Simulation summary

- F3O5V3 in Cc: r2SCAN+U effective mass of electrons 3.10 m_0
- In3Sr2Y in Cmmm: r²SCAN imaginary dielectric function ε_2 (interband only) at 3 eV 7.9, imaginary dielectric function ε_2 (interband only) at 5 eV 4.6
- AlB2Ir5Mn2 in P4/mbm: r²SCAN volume 12.7 Å^3/atom
- Co6LaSn6 in P6/mmm: r²SCAN rigidity modulus 61.9 GPa, Young's modulus 156 GPa, Poisson's coefficient ν 0.26, mass density 8.86 g/cm³, bulk modulus −V(∂P/∂V) 108 GPa, universal anisotropy index A^U 0.34
- Al6W in Cmcm: r²SCAN 5d orbital population per W atom (occupied states) 5.7, mean energy of the filled tungsten 5d states measured from the Fermi level -2.10 eV, 3p orbital population per Al atom (occupied states) 2.0, mean energy of the filled aluminum 3p states measured from the Fermi level -3.80 eV
- Na2Po in Fm-3m: r2SCAN+rVV10 compression modulus 19 GPa
- C28H32Cl2MnN8O2 in P-1: r2SCAN+rVV10 effective mass of electrons 4.90 m_0
- orthorhombic CaO3Pb: r²SCAN electron DOS mass m_de 0.48 m_0, effective density of states for electrons at room temperature 8.3e+18 cm^-3, energy separation to the next conduction band 1.74 eV, m_h* 1.4 m_0, density-of-states mass m_d* for holes 2.2 m_0, N_v at room temperature 8.1e+19 cm^-3
- Cr2MnNa2Se6 in C2/m: r²SCAN electron effective mass m_e* at 7° to [101] 0.76 m_0, [10−1]-direction electron mass 1.3 m_0, electron effective mass along b 1.6 m_0
- AlAuPd5 in P4/mmm: r²SCAN closest Pd–Al contact distance 2.47 Å, closest Pd–Au contact distance 2.83 Å
- RuRh3In4 in P4/mmm: r²SCAN avg. Im ε_inter for λ from 800 to 2500 nm 26
- RaFe2Se3 in Pm: r2SCAN+rVV10 electron DOS mass m_de 7.2 m_0, effective density of states for electrons at room temperature 4.8e+20 cm^-3, energy separation to the next conduction band of the same spin 0.00 eV, m_h* 2.9 m_0, density-of-states mass m_d* for holes 5.1 m_0, N_v at room temperature 2.9e+20 cm^-3